{"formula": "monoclinic Ga₂O₃", "case": "zinc atom occupying a gallium lattice site neighboring a calcium atom occupying a gallium lattice site (Zn_Ga–Ca_Ga), charge -1, spin 1/2, on the Ga site with 4 O at a mean 1.84 Å and the Ga site with 6 O at a mean 2.00 Å, about C1 symmetry, nucleus: Ga with 4 O at 1.83 to 1.87 Å, 3.38 Å from the atom with the most spin", "xc": "DFT-HSE06", "remark": "the isotropic part lacks core polarization", "isotropic hyperfine parameter a(⁶⁹Ga) [MHz]": -16.4, "⁶⁹Ga anisotropic hyperfine parameter b (A∥ = a + 2b) [MHz]": 0.41}
{"formula": "α-GaN", "case": "silicon atom occupying a gallium lattice site neighboring a lithium atom occupying a gallium lattice site (Si_Ga–Li_Ga), charge +1, spin 1, about C1 symmetry, nucleus: Ga with 4 N at 1.93 to 1.98 Å, 1.94 Å from the atom with the most spin", "xc": "PBEsol on HSE06 geometries", "remark": "the isotropic part lacks core polarization", "isotropic hyperfine parameter a(⁶⁹Ga) [MHz]": -37.7, "⁶⁹Ga anisotropic hyperfine parameter b (A∥ = a + 2b) [MHz]": 1.02}